First-principles data

Bi2CuSn (space group Pm); DFT-PBEsol; Bi-site bond distance averaged over the first neighbor shell 3.644 angstrom
Bi2TaPO8 (space group Cm); DFT-PBE; Bi-site bond distance averaged over the first neighbor shell 2.457 angstrom